Compound & Symmetry & System & Functional & Result \\
\hline
delafossite AgAlO2 & R-3m & biaxial ε∥ = +1%, (0001) plane & PET-OMat-S+D3(BJ) (machine-learned potential) & strain energy 2.422 meV atom⁻¹; mean in-plane stress σ∥ (positive = tensile) 3.428 GPa \\
BaCa3Se4 & P4/mmm & - & AM05 & average volume per atom 28.7 Å3/atom \\